Calculated properties

ordered Sn$_{0.2}$Ge$_{0.1}$Si$_{0.7}$ in No. 44 / GGA-PBEsol / isotropic shear modulus μ (Hill approximation) 46.78 GPa / VRH Young's modulus 116.6 GPa / VRH Poisson's ratio 0.247 / Vickers hardness predicted by an empirical model 7.064 GPa / polycrystalline longitudinal elastic wave velocity v$_{l}$ 6.141 km/s / transverse acoustic velocity v$_{T}$ in polycrystalline form 3.562 km/s
ordered Sr$_{3}$Sn$_{0.5}$Si$_{0.5}$O in No. 225 / optPBE-vdW / isotropic shear modulus μ (Hill approximation) 38.13 GPa / VRH Young's modulus 90.26 GPa / highest Γ-point phonon frequency of the simulation cell 336.6 1/cm / VRH Poisson's ratio 0.184 / polycrystalline longitudinal elastic wave velocity v$_{l}$ 4.751 km/s / transverse acoustic velocity v$_{T}$ in polycrystalline form 2.957 km/s
potassium lead iridium hydride KPbIrH$_{6}$ in No. 156 / GGA-PBEsol / isotropic shear modulus μ (Hill approximation) 9.32 GPa / VRH Young's modulus 23.97 GPa / elastic stiffness c11 56.40 GPa / elastic stiffness c12 20.49 GPa / elastic stiffness c13 6.49 GPa
MnZn12 in Im-3 / SevenNet-l3i5 (machine-learned potential) / isotropic shear modulus μ (Hill approximation) 8.70 GPa / VRH Young's modulus 25.04 GPa / elastic stiffness c11 72.50 GPa / elastic stiffness c12 65.72 GPa / elastic stiffness c44 16.02 GPa / VRH Poisson's ratio 0.439
BaCdS2O8 in R-3 / MACE-MPA-0 (machine-learned potential) / isotropic shear modulus μ (Hill approximation) 22.72 GPa / VRH Young's modulus 58.28 GPa / elastic stiffness c11 85.74 GPa / elastic stiffness c12 33.12 GPa / elastic stiffness c13 33.94 GPa / elastic stiffness c33 47.24 GPa
LaAu4Sb in F-43m / GGA-PBEsol / isotropic shear modulus μ (Hill approximation) 14.59 GPa / VRH Young's modulus 42.02 GPa / elastic stiffness c11 135.2 GPa / elastic stiffness c12 108.2 GPa / elastic stiffness c44 15.36 GPa / polarization-averaged intraband plasma energy 1.905 eV
Ag3Au5 in Amm2 / EAM (force field) / isotropic shear modulus μ (Hill approximation) 32.73 GPa / VRH Young's modulus 91.22 GPa / highest Γ-point phonon frequency of the simulation cell 168.4 1/cm / mixing enthalpy (reference states: Au and Ag, both in space group P63/mmc) -4.244 meV per atom / VRH Poisson's ratio 0.394 / polycrystalline longitudinal elastic wave velocity v$_{l}$ 3.401 km/s
scandium nickel platinum antimonide Sc$_{4}$Ni$_{3}$PtSb$_{4}$ in No. 215 / GGA-PBEsol / isotropic shear modulus μ (Hill approximation) 66.56 GPa / VRH Young's modulus 167.8 GPa / highest Γ-point phonon frequency of the simulation cell 274.9 1/cm / enthalpy of mixing ΔH$_{mix}$ from the F$\bar{4}$3m end members ScPtSb and ScNiSb 12.24 meV per atom / VRH Poisson's ratio 0.261 / polycrystalline longitudinal elastic wave velocity v$_{l}$ 5.222 km/s
orthorhombic Au2TeS in No. 36 / PET-OMAD-S (machine-learned potential) / isotropic shear modulus μ (Hill approximation) 10.05 GPa / VRH Young's modulus 27.26 GPa / VRH Poisson's ratio 0.355 / polycrystalline longitudinal elastic wave velocity v$_{l}$ 2.155 km/s / transverse acoustic velocity v$_{T}$ in polycrystalline form 1.020 km/s / Debye temperature from elastic constants 118.8 K
ordered Hg$_{0.25}$Zn$_{0.75}$Se$_{0.75}$Te$_{0.25}$ in No. 160 / Stillinger-Weber (force field) / isotropic shear modulus μ (Hill approximation) 25.70 GPa / VRH Young's modulus 68.22 GPa / elastic stiffness c11 117.4 GPa / elastic stiffness c12 54.73 GPa / elastic stiffness c13 41.07 GPa / elastic stiffness c33 91.25 GPa
TiMo$_{2}$SiC$_{4}$ in No. 156 / SevenNet-0 (machine-learned potential) (remark: doubtful: it relaxed to a cell whose proportions differ from the given one's by over 8%) / isotropic shear modulus μ (Hill approximation) 24.56 GPa / VRH Young's modulus 70.98 GPa / elastic stiffness c11 260.9 GPa / elastic stiffness c12 160.2 GPa / elastic stiffness c13 203.2 GPa / elastic stiffness c33 336.6 GPa
ordered WSe$_{0.5}$S$_{0.5}$Te in No. 1 / PET-OMAD-S+D3(BJ) (machine-learned potential) / isotropic shear modulus μ (Hill approximation) 40.27 GPa / VRH Young's modulus 100.8 GPa / highest Γ-point phonon frequency of the simulation cell 376.9 1/cm / enthalpy of mixing ΔH$_{mix}$ from the Pm end members WSeTe and WSTe 3.708 meV per atom / VRH Poisson's ratio 0.252
Ru4Zn2GaGe in P4/mmm / SevenNet-l3i5 (machine-learned potential) / isotropic shear modulus μ (Hill approximation) 45.52 GPa / VRH Young's modulus 126.4 GPa / elastic stiffness c11 247.3 GPa / elastic stiffness c12 146.6 GPa / elastic stiffness c13 162.4 GPa / elastic stiffness c33 254.6 GPa
beryllium mercury sulfide BeHg$_{3}$S$_{4}$ in No. 121 / PET-OMAD-S (machine-learned potential) / isotropic shear modulus μ (Hill approximation) 22.84 GPa / VRH Young's modulus 61.43 GPa / elastic stiffness c11 85.07 GPa / elastic stiffness c12 57.29 GPa / elastic stiffness c13 56.61 GPa / elastic stiffness c33 82.79 GPa
WPdCo intermetallic in No. 63 / PET-OMat-S (machine-learned potential) / isotropic shear modulus μ (Hill approximation) 99.45 GPa / VRH Young's modulus 262.8 GPa / VRH Poisson's ratio 0.321 / polycrystalline longitudinal elastic wave velocity v$_{l}$ 5.172 km/s / transverse acoustic velocity v$_{T}$ in polycrystalline form 2.653 km/s / Debye temperature from elastic constants 369.9 K
Na3GaI4 in I4/mmm / PET-OMat-S (machine-learned potential) / isotropic shear modulus μ (Hill approximation) 8.35 GPa / VRH Young's modulus 21.30 GPa / elastic stiffness c11 32.83 GPa / elastic stiffness c12 6.88 GPa / elastic stiffness c13 7.35 GPa / elastic stiffness c33 32.87 GPa